Calculated properties

ωB97M-V//PBE0-D3(BJ) predicts that the gas-phase reaction Ir(hfac)(chd) + NH3 → Ir(NH2)(chd) + Hhfac (chd: 1,3-cyclohexadiene, hfac: hexafluoroacetylacetonato) (remark: not checked against measurements) has a reaction enthalpy at 298 K of 124.3 kJ/mol, a Gibbs energy of reaction at 298 K and 1 bar of 110 kJ/mol, a Gibbs energy of reaction at 500 K and 1 bar of 98 kJ/mol and a Gibbs energy of reaction at 700 K and 1 bar of 85 kJ/mol.
ωB97M-V//PBE0-D3(BJ) predicts that the gas-phase reaction P(OMe)3 + H2O → P(OH)(OMe)2 + MeOH (remark: not checked against measurements) has a reaction enthalpy at 298 K of 6.2 kJ/mol, a Gibbs energy of reaction at 298 K and 1 bar of 2 kJ/mol, a Gibbs energy of reaction at 500 K and 1 bar of -2 kJ/mol and a Gibbs energy of reaction at 700 K and 1 bar of -6 kJ/mol.
PBE0-D3(BJ)//ωB97X-D3(BJ) gives the gas-phase oxidative addition WCp2 + SiH2Cl2 → WH(SiHCl2)Cp2 (remark: the same calculation in ωB97M-V missed its lab check on transition metals' reaction enthalpies; strong spin-orbit coupling is left out) a reaction enthalpy at 298 K of -235.5 kJ/mol.
r2SCAN-D4//ωB97X-D3(BJ) predicts that the gas-phase oxidative addition of HI to Rh(acac) to give RhH(acac)I (acac: acetylacetonate) (remark: the same calculation in ωB97M-V missed its lab check on transition metals' reaction enthalpies; a ground state's spin is unsure) has a reaction enthalpy at 298 K of -239.2 kJ/mol.
ωB97M-V//ωB97X-D3(BJ) predicts that the gas-phase reaction between Zn(C<sub>2</sub>H<sub>5</sub>)<sub>2</sub> and OH yielding Zn(CH<sub>3</sub>CH)(C<sub>2</sub>H<sub>5</sub>) and H<sub>2</sub>O by abstraction has a reaction enthalpy at 298 K of -93.4 kJ/mol, a Gibbs energy of reaction at 100 °C and 1 bar of -101.6 kJ/mol, a Gibbs energy of reaction at 200 °C and 1 bar of -103.7 kJ/mol, a Gibbs energy of reaction at 300 °C and 1 bar of -105.9 kJ/mol and a Gibbs energy of reaction at 400 °C and 1 bar of -108.0 kJ/mol.
r2SCAN-D4//PBE0-D3(BJ) gives the gas-phase reaction Al(iPr-amd)Cl2 → AlHCl2 + CH3CH(CH3)NC(CH3)NC(CH3)CH3 (iPr-amd: N,N'-diisopropylacetamidinate) (remark: not checked against measurements) a reaction enthalpy at 298 K of 314.2 kJ/mol.
ωB97M-V//PBE0-D3(BJ) gives the gas-phase reaction AsH2(NCO) → AsH + HNCO (remark: not checked against measurements) a reaction enthalpy at 298 K of 133.6 kJ/mol, a Gibbs energy of reaction at 298 K and 1 bar of 93 kJ/mol, a Gibbs energy of reaction at 500 K and 1 bar of 63 kJ/mol and a Gibbs energy of reaction at 700 K and 1 bar of 34 kJ/mol.
PW6B95-D3(BJ)//ωB97X-D3(BJ) gives the gas-phase oxidative addition of HI to Ir(acac) to give IrH(acac)I (acac: acetylacetonate) (remark: the same calculation in ωB97M-V missed its lab check on transition metals' reaction enthalpies) a reaction enthalpy at 298 K of -278.1 kJ/mol.
PW6B95-D3(BJ)//ωB97X-D3(BJ) predicts that the gas-phase protolysis Rh(cod)Cp + HI → Rh(cod)I + CpH (cod: 1,5-cyclooctadiene) (remark: the same calculation in ωB97M-V missed its lab check on transition metals' reaction enthalpies) has a reaction enthalpy at 298 K of 48.0 kJ/mol.
ωB97M-V//PBE0-D3(BJ) gives the gas-phase reaction CH3CH(CH3)NCCH2 → CH3CHCH3 + CH2CN (remark: not checked against measurements) a reaction enthalpy at 298 K of 229.4 kJ/mol.
CCSD(T)//ωB97X-D3(BJ) predicts that the gas-phase ligand exchange SnCl4 + Zn(C2H5)2 → Sn(C2H5)Cl3 + Zn(C2H5)Cl (remark: not checked against measurements) has a reaction enthalpy at 298 K of -104.5 kJ/mol.
PBE0-D3(BJ)//ωB97X-D3(BJ) predicts that the gas-phase reaction between GeCl<sub>4</sub> and SiCl<sub>3</sub> yielding GeCl<sub>3</sub> and SiCl<sub>4</sub> by abstraction has a reaction enthalpy at 298 K of -70.9 kJ/mol.
ωB97M(2)//PBE0-D3(BJ) gives the gas-phase reaction Al(CH3O)Cl2 → Al(HCHO)Cl + HCl (remark: not checked against measurements) a reaction enthalpy at 298 K of 375.8 kJ/mol.
ωB97M-V//PBE0-D3(BJ) gives the gas-phase reaction Ti(vinyl)4 → TiH(vinyl)3 + C2H2 (remark: not checked against measurements) a reaction enthalpy at 298 K of 162.9 kJ/mol, a Gibbs energy of reaction at 298 K and 1 bar of 136 kJ/mol, a Gibbs energy of reaction at 500 K and 1 bar of 114 kJ/mol and a Gibbs energy of reaction at 700 K and 1 bar of 91 kJ/mol.
ωB97M-V//PBE0-D3(BJ) gives the gas-phase reaction Ca(NMe2)2 → CaH(NMe2) + MeN=CH2 (remark: not checked against measurements) a reaction enthalpy at 298 K of 154.0 kJ/mol, a Gibbs energy of reaction at 298 K and 1 bar of 103 kJ/mol, a Gibbs energy of reaction at 500 K and 1 bar of 65 kJ/mol and a Gibbs energy of reaction at 700 K and 1 bar of 28 kJ/mol.
r2SCAN-D4//PBE0-D3(BJ) gives the gas-phase reaction Mg(OtBu)2 → Mg(OH)(OtBu) + Me2C=CH2 (remark: not checked against measurements) a reaction enthalpy at 298 K of 62.4 kJ/mol.
PBE0-D3(BJ) gives the gas-phase reaction TaCp(CO)4 → Ta(CO)4 + Cp (remark: not checked against measurements) a reaction enthalpy at 298 K of 505.2 kJ/mol and a reaction entropy at 298 K and 1 bar of 208 J/(mol K).
PBE0-D3(BJ) predicts that the gas-phase reaction BMe2(NHiPr) → BMe2(NH2) + propene (remark: not checked against measurements) has a reaction enthalpy at 298 K of 79.3 kJ/mol and a reaction entropy at 298 K and 1 bar of 171 J/(mol K).
r2SCAN-D4//PBE0-D3(BJ) gives the gas-phase reaction Lu(OEt)3 → LuH(OEt)2 + MeCHO (remark: not checked against measurements) a reaction enthalpy at 298 K of 232.8 kJ/mol.
r2SCAN-D4//PBE0-D3(BJ) gives the gas-phase reaction ZrF3 → ZrF2 + F (remark: not checked against measurements; a ground state's spin is unsure) a reaction enthalpy at 298 K of 670.2 kJ/mol.
CCSD(T)//PBE0-D3(BJ) gives the gas-phase reaction MoOBr3 + SiH4 → Mo(O)HBr2 + SiH3Br (remark: not checked against measurements) a reaction enthalpy at 298 K of 14.8 kJ/mol.
ωB97M-V//ωB97X-D3(BJ) predicts that the protonolysis reaction TiBr<sub>4</sub>(g) + N<sub>2</sub>H<sub>4</sub>(g) → Ti(NH<sub>2</sub>NH)Br<sub>3</sub>(g) + HBr(g) (remark: this method missed its lab check on transition metals' reaction enthalpies) has a reaction enthalpy at 298 K of -8.8 kJ/mol, a Gibbs energy of reaction at 100 °C and 1 bar of -8.9 kJ/mol, a Gibbs energy of reaction at 200 °C and 1 bar of -9.5 kJ/mol, a Gibbs energy of reaction at 300 °C and 1 bar of -10.4 kJ/mol and a Gibbs energy of reaction at 400 °C and 1 bar of -11.5 kJ/mol.
ωB97M(2)//PBE0-D3(BJ) predicts that the gas-phase reaction Al(Me-amd)I2 → Al(CH3)I2 + CH3NCNCH3 (Me-amd: N,N'-dimethylacetamidinate) (remark: not checked against measurements) has a reaction enthalpy at 298 K of 283.2 kJ/mol.
ωB97M(2)//PBE0-D3(BJ) gives the gas-phase reaction Zr(CH3)2Cp2 → Zr(CH2)Cp2 + CH4 (remark: not checked against measurements) a reaction enthalpy at 298 K of 144.6 kJ/mol.
ωB97M(2)//PBE0-D3(BJ) predicts that the gas-phase reaction Zr(nPr)(NMe2)3 → ZrH(NMe2)3 + propene (remark: not checked against measurements) has a reaction enthalpy at 298 K of 106.0 kJ/mol.
r2SCAN-D4//ωB97X-D3(BJ) predicts that the gas-phase ligand exchange Pt(CH3)2(cod) + AlCl3 → Pt(CH3)(cod)Cl + Al(CH3)Cl2 (cod: 1,5-cyclooctadiene) (remark: not checked against measurements) has a reaction enthalpy at 298 K of 16.4 kJ/mol.
r2SCAN-D4//ωB97X-D3(BJ) predicts that the gas-phase reaction Cu(dmap)2 + H → Cu(CH<sub>3</sub>N(CH<sub>3</sub>)CHCH(CH<sub>3</sub>)O)(dmap) + H<sub>2</sub> (dmap: 1-dimethylamino-2-propoxide) (remark: the same calculation in ωB97M-V missed its lab check on transition metals' reaction enthalpies) has a reaction enthalpy at 298 K of -121.0 kJ/mol.
ωB97M(2)//PBE0-D3(BJ) gives the gas-phase reaction In(OiPr) → InH + Me2CO (remark: not checked against measurements) a reaction enthalpy at 298 K of 153.6 kJ/mol.
PBE0-D3(BJ) predicts that the gas-phase reaction Mo((CH3)3CN)2Cl2 → Mo((CH3)3CN)2Cl + Cl (remark: not checked against measurements) has a reaction enthalpy at 298 K of 409.8 kJ/mol and a reaction entropy at 298 K and 1 bar of 151 J/(mol K).
optB88-vdW//PBE0-D3(BJ) predicts that the gas-phase reaction SiI2(CH3)2 → SiI(CH3)2 + I has a reaction enthalpy at 298 K of 299.9 kJ/mol.
ωB97M-V//PBE0-D3(BJ) predicts that the gas-phase reaction Li(NEt2) → Li(NHEt) + C2H4 (remark: not checked against measurements) has a reaction enthalpy at 298 K of 84.4 kJ/mol, a Gibbs energy of reaction at 298 K and 1 bar of 35 kJ/mol, a Gibbs energy of reaction at 500 K and 1 bar of 1 kJ/mol and a Gibbs energy of reaction at 700 K and 1 bar of -33 kJ/mol.
PW6B95-D3(BJ)//ωB97X-D3(BJ) predicts that the gas-phase silylation ZrF4 + SiH4 → Zr(SiH3)F3 + HF (remark: not checked against measurements) has a reaction enthalpy at 298 K of 220.9 kJ/mol.